crystal & space group & case & functional & remark & result & measured \\
\hline
orthorhombic calcium zirconium trioxide & - & - & DFT (r2SCAN) & - & static dielectric constant 37 & static permittivity 28 (perovskite, ceramic) \\
Ga$_{3}$In$_{4}$N$_{7}$ & R3m & - & DFT (r2SCAN) & without LO-TO splitting & highest-frequency Γ mode without LO–TO splitting 708 1/cm & - \\
BaIrRhP2 & I-4m2 & - & DFT (r2SCAN) & - & ΔH$_{f}$ -1.1 eV/atom & - \\
BaNa$_{2}$SiS$_{4}$ & I$\bar{4}$2m & - & DFT-PBEsol & - & bulk modulus B 36 GPa & - \\
ZnCdMg$_{4}$O$_{6}$ & P$\bar{3}$m1 & uniaxial strain ∥ [0001]: -2.4% & DFT-PBEsol & without LO-TO splitting & highest-frequency Γ mode without LO–TO splitting 647 1/cm & - \\
Sc$_{2}$Rb$_{2}$F$_{4}$Br$_{3}$Cl & I4mm & - & DFT-PBEsol & - & ΔH$_{f}$ -2.8 eV/atom & - \\
HgCa$_{3}$F$_{8}$ & Pm$\bar{3}$m & - & DFT-PBEsol & - & ΔH$_{f}$ -3.3 eV/atom & - \\
Bi$_{2}$RbCsS$_{4}$ & C2 & applied [100]–[010] shear of +1.2% & hybrid DFT (HSE06) & - & mean nearest-neighbour (NN) spacing 2.760 angstrom; shortest Cs nearest-neighbour distance 3.479 angstrom; distance from cesium to the furthest atom in its first coordination sphere 3.516 angstrom & - \\